Simulation summary

Formula, Symmetry, Functional, Result
Y2TaTe5, P-1, r2SCAN+rVV10, formation enthalpy -1.1 eV per atom
Be2O7Y2Zr, C2/c, r²SCAN, volume per atom 11 Å³/atom